Calculated properties

[r²SCAN] YAu2 in I4/mmm: shear elastic modulus = 39 GPa, tensile modulus = 105 GPa
[r²SCAN] triclinic Zn11SiSb9As in P1: shear elastic modulus = 37 GPa, tensile modulus = 91 GPa
[r²SCAN] monoclinic NbTi4O5 in C2/m: shear elastic modulus = 106 GPa, tensile modulus = 270 GPa
[r2SCAN+rVV10] trigonal Ca2NaN in P-3m1: shear elastic modulus = 12 GPa, tensile modulus = 31 GPa
[r²SCAN] monoclinic Mn2NaTe3 in C2/m: shear elastic modulus = 10 GPa, tensile modulus = 25 GPa
[r²SCAN] monoclinic Zr4Hf8MgLi3N16 in C2/m: shear elastic modulus = 185 GPa, tensile modulus = 446 GPa
[r²SCAN] CuAl2-type FeGe2: shear elastic modulus = 88 GPa, tensile modulus = 212 GPa
[r²SCAN] K3CuO in Pm-3m: shear elastic modulus = 12 GPa, tensile modulus = 30 GPa
[r2SCAN+rVV10] Cd2In6Sn2AsP9 in P2: shear elastic modulus = 32 GPa, tensile modulus = 83 GPa
[GGA-PBEsol] DyMg2Ir3 in P-3m1: shear elastic modulus = 61 GPa, tensile modulus = 162 GPa
[r2SCAN+U] rhombohedral CrLiGe2O6 in R-3: shear elastic modulus = 49 GPa, tensile modulus = 123 GPa
[r²SCAN] monoclinic K2Ge2TaNbO10 in Pc: shear elastic modulus = 44 GPa, tensile modulus = 108 GPa
[r²SCAN] LiSc3As2TeS in P21/m: shear elastic modulus = 29 GPa, tensile modulus = 75 GPa
[r2SCAN+rVV10] monoclinic PrRbSiSe4 in P21: shear elastic modulus = 13 GPa, tensile modulus = 34 GPa
[r²SCAN] Ru3IrSb9Te3 in R3: shear elastic modulus = 66 GPa, tensile modulus = 163 GPa
[r²SCAN] tetragonal CaN4 in P4/mbm: shear elastic modulus = 36 GPa, tensile modulus = 89 GPa
[GGA-PBEsol] Nb2AlSiAs2 in P-4m2: shear elastic modulus = 97 GPa, tensile modulus = 241 GPa
[r²SCAN] cubic perovskite AlNdO3: shear elastic modulus = 156 GPa, tensile modulus = 378 GPa
[r²SCAN] orthorhombic TaTi2O2N3 in Cmcm: shear elastic modulus = 100 GPa, tensile modulus = 260 GPa
[r²SCAN] rhombohedral Sc6TeO12 in R-3: shear elastic modulus = 35.8 GPa, tensile modulus = 97.2 GPa
[r²SCAN] monoclinic AlLiSiS4 in Pc: shear elastic modulus = 21 GPa, tensile modulus = 53 GPa
[r²SCAN] tetragonal ThB4 in P4/mbm: shear elastic modulus = 187 GPa, tensile modulus = 430 GPa; vs measured: Young's modulus 148 GPa (ThB4 type)
[r2SCAN+rVV10] monoclinic NbNa3O4 in C2/c: shear elastic modulus = 54 GPa, tensile modulus = 134 GPa
[r²SCAN] tetragonal MnLa2BaSeS4 in I4/mcm: shear elastic modulus = 31 GPa, tensile modulus = 78 GPa
[GGA-PBEsol] RaThHg2Pb2 in P-6m2: shear elastic modulus = 22 GPa, tensile modulus = 57 GPa
[r²SCAN] monoclinic Ga2MgGeN4 in Pc: shear elastic modulus = 101 GPa, tensile modulus = 256 GPa
[r²SCAN] orthorhombic BiY2Se4 in Imma: shear elastic modulus = 21 GPa, tensile modulus = 55 GPa
[r²SCAN] cubic CrBe3N4 in P-43m: shear elastic modulus = 135 GPa, tensile modulus = 334 GPa
[r2SCAN+rVV10] monoclinic Nb2TaTeIBr3Cl3 in Cm: shear elastic modulus = 15 GPa, tensile modulus = 38 GPa
[r²SCAN] tetragonal Zn3CuNi5 in I4mm: shear elastic modulus = 63 GPa, tensile modulus = 168 GPa
[r²SCAN] YbOs3PtSb12 in R-3: shear elastic modulus = 65 GPa, tensile modulus = 161 GPa
[r²SCAN] LiC5 in C2/m: shear elastic modulus = 122 GPa, tensile modulus = 292 GPa